formula, symmetry, system, theory, result
rhodium(III) oxide(II), -, "(010) slab, 7.7 Å slab", HSE12, electron affinity χ 5.10 eV
Ga2AlN3, Cc, "C substituting for N (site 2 of 3), 1 in 24", PET-OMat-S (machine-learned potential), substitution energy 3.22 eV